Computed values

At the r²SCAN with HSE06 band edges level, Li on Sr's site in SrGa2O4 (space group P21/c) (site 4e at 0.46 0.74 0.15) shows a zero-phonon line energy E_ZPL for capture of an electron by the defect with charge 0 of 3.23 eV, a relaxation energy for electron capture in charge state 0 of 1.61 eV, an average vibrational quantum for electron capture by a centre of charge 0 of 49 meV, a HR factor S, lower limit (e⁻ capture, charge state 0) of 33.0, a classical energy barrier to non-radiative electron capture by the defect in charge state 0 of 0.41 eV and an Eem (radiative e⁻ capture, initial charge 0) of 1.62 eV. At the r²SCAN with HSE06 band edges level, an oxygen-site vacancy (V_O) in ZrGeO4 (space group I4_1/a) (remark: further charges may be stable) shows a 0–0 transition energy for hole capture starting from charge state +1 of 3.28 eV, a relaxation energy E_rel (hole capture, initial charge +1) of 2.32 eV, a mean phonon energy Eph for capture of a hole by the +1 charge state of 34 meV, a lower-bound Huang-Rhys factor for capture of a hole by the defect with charge +1 of 68.7, a classical barrier height Eb for nonradiative h⁺ capture at q = +1 of 0.10 eV and a luminescence band maximum for radiative capture of a hole by the defect with charge +1 of 0.96 eV. At the r²SCAN with HSE06 band edges level, calcium-site lanthanum (La_Ca) in VCa2O4Cl (space group Pbcm) (site 4d at 0.36 0.53 0.25) (remark: further charges may be stable) shows a 0–0 transition energy for hole capture starting from charge state 0 of 3.91 eV, a relaxation energy E_rel (hole capture, initial charge 0) of 0.72 eV, a mean phonon energy Eph for capture of a hole by the 0 charge state of 78 meV, a lower-bound Huang-Rhys factor for capture of a hole by the defect with charge 0 of 9.2, a classical barrier height Eb for nonradiative h⁺ capture at q = 0 of 3.56 eV and a luminescence band maximum for radiative capture of a hole by the defect with charge 0 of 3.19 eV. At the r²SCAN with HSE06 band edges level, sodium-site strontium (Sr_Na) in NaBH4 (space group P4_2/nmc) shows a 0–0 transition energy for hole capture starting from charge state 0 of 6.46 eV, a relaxation energy E_rel (hole capture, initial charge 0) of 0.56 eV, a mean phonon energy Eph for capture of a hole by the 0 charge state of 106 meV, a lower-bound Huang-Rhys factor for capture of a hole by the defect with charge 0 of 5.3, a classical barrier height Eb for nonradiative h⁺ capture at q = 0 of 15.48 eV and a luminescence band maximum for radiative capture of a hole by the defect with charge 0 of 5.90 eV.